## Cr₃Co (Pm-3n, no. 223)
PBEsol results
formation energy: 0.03 eV per atom

## Pt4CuZn3 (I4/mmm)
vdW-DF2 results
remark: doubtful: it includes the strain energy of another functional's geometry
formation energy: -0.46 eV per atom

## Lu₅BiTe₄ (Immm, no. 71)
PBEsol results
formation energy: -1.05 eV per atom

## Ta₅Mn₄Ir (P4/mmm, no. 123)
HSE06 results
formation energy: 0.20 eV per atom

## Ti5Cr3 (P4/mmm)
RPA@r²SCAN results
formation energy: 0.11 eV per atom

## Sc4ZnC2Pb (P-6m2)
HSE06 results
formation energy: -0.61 eV per atom

## TiPt₆Ge₆ (P6/mmm, no. 191)
r2SCAN results
formation energy: -0.18 eV per atom

## Nb₄ZnC₂As (P-6m2, no. 187)
MS-B86bl results
remark: doubtful: it includes the strain energy of another functional's geometry
formation energy: -0.55 eV per atom

## cadmium aluminum oxide (P-42m, no. 111)
MS-PBEl results
formation energy: -2.32 eV per atom
lab value: CdAl2O4 (cubic): formation enthalpy -1916.9 kJ/mol, or -2.8382 eV/atom (298 K)

## ordered Ta₀.₅Nb₀.₅Co₂ (P-3m1, no. 164), P-3m1 order with 62% unlike pairs
r2SCAN results
formation energy: -0.10 eV per atom

## SbB₇P₆As₂ (P3m1, no. 156)
vdW-DF2 results
remark: doubtful: it includes the strain energy of another functional's geometry
formation energy: -0.19 eV per atom

## Ta₂V₃Rh (R-3m, no. 166)
r2SCAN results
formation energy: -0.30 eV per atom

## LaAuSi (P63mc)
SevenNet-l3i5 (machine-learned potential) results
remark: doubtful
formation energy: -0.87 eV per atom

## Zr3Co4Ge2Si2 (Immm)
mBEEF results
remark: doubtful: it includes the strain energy of another functional's geometry
formation energy: -0.76 eV per atom

## La₂Rh₃Hg (R-3m, no. 166)
LDA results
remark: doubtful: it includes the strain energy of another functional's geometry
formation energy: -0.56 eV per atom

## SnMoSe₄ (C2/m, no. 12)
r²SCAN+rVV10 results
formation energy: -0.37 eV per atom

## UMn2Sn2 (I4/mmm)
LDA results
remark: not the ground state; doubtful: it includes the strain energy of another functional's geometry
formation energy: 0.45 eV per atom

## In₅AlP₄Sb₂ (Cm, no. 8)
r2SCAN results
formation energy: -0.31 eV per atom

## La₂AuZnSi₂ (P-6m2, no. 187)
SevenNet-0 (machine-learned potential) results
formation energy: -0.76 eV per atom

## HgSnBi₂ (Pmmn, no. 59)
revTPSS results
remark: doubtful: it includes the strain energy of another functional's geometry
formation energy: 0.02 eV per atom

## Co₄Pt₃Ni₃ (P3m1, no. 156)
HSE06 results
remark: doubtful: the cell isn't fully relaxed
formation energy: -0.19 eV per atom

## Ni₃Ag (Pmm2, no. 25)
LDA results
remark: doubtful: it includes the strain energy of another functional's geometry
formation energy: 0.26 eV per atom

## Fe₄Co₃Mn (I4/mmm, no. 139)
MACE-MPA-0 (machine-learned potential) results
formation energy: 0.01 eV per atom

## TiCr₄Mo₂ (R-3m, no. 166)
RPA@r²SCAN results
formation energy: -0.01 eV per atom